First-principles data

With r2SCAN, we obtain for Mg2NiAs2 in P63/mmc an average Mg Bader charge of 1.65 e, an average Ni Bader charge of -0.32 e and an average As Bader charge of -1.49 e.